Computed values

formula	symmetry	case	functional	remark	result
(101)-oriented tetragonal MgRu2Al3 surface	P4/mmm, #123	11.7 Å thick film	DFT-r2SCAN	-	near-Fermi-level density of states (DOS, window half-width ≈ 0.2 eV) 0.426 states/eV per atom
Ag4AlGa3Se8	P1	-	r2SCANh	doubtful: it includes the strain energy of another functional's geometry	AgAlSe2–AgGaSe2 mixing energy (Pna21 endmembers as reference) 0.530 meV atom⁻¹